{"formula": "α-Ga2O3 (R-3c) containing 2.6×10²¹ cm⁻³ substitutional Ce on Ga sites (6.25% site fraction)", "case": "periodic array of neutral dopants, at the undoped r2SCAN lattice, site symmetry 3", "xc": "r2SCAN meta-GGA", "remark": "not checked against measurements", "mean nearest-neighbor distance of Ce [Å]": 2.311, "shortest nearest-neighbor distance of Ce [Å]": 2.154, "longest nearest-neighbor distance of Ce [Å]": 2.468, "displacement of Ce from the lattice site [Å]": 0.48, "magnetic moment per dopant [μB]": 0.90, "mean nearest-neighbor distance of the replaced atom in the undoped host [Å]": 1.999}